DFT results

Compound	Space group	Functional	Result	expt.
defect chalcopyrite cadmium gallium selenide	I-4, tetragonal	r²SCAN	ρ 5.16 g/cc; energy above the convex hull of competing phases -19 meV/atom; crystal binding energy relative to isolated atoms 3.16 eV per atom	density = 5.32 g/cm³ (defect chalcopyrite)
Mg5 Si2 Sr1	Immm, orthorhombic	r²SCAN+rVV10	ρ 2.41 g/cc; energy above the convex hull of competing phases 38 meV/atom; crystal binding energy relative to isolated atoms 2.81 eV per atom; N(EF) 0.27 per eV per atom	-